NaLiGe2Si2N6 in Cm
functional: r²SCAN
remark: doubtful: it includes the strain energy of another functional's geometry
excess enthalpy over a mechanical mixture of Cm NaGeSiN$_{3}$ and Cm LiGeSiN$_{3}$: 33.33 meV/atom